DFT results

Task: estimate the DFT (PBEsol) result for SnFe₈ [I4/mmm].
Answer: a-axis lattice constant 7.411 Å, c-axis lattice parameter 3.944 Å, density ρ 8.669 g/cc and mean distance to the closest neighbouring atom 2.399 Å